- bare Ru(0001), bis(acetylacetonato)dicarbonylruthenium adsorbed on a full inhibitor layer of aniline (bound by aniline → C6H6N* + ½ H2; 1.9 per nm²), 1.57 nm² cell: r²SCAN+rVV10 (remark: not checked against measurements) adsorption energy of the intact molecule, negative when bound -2.62 eV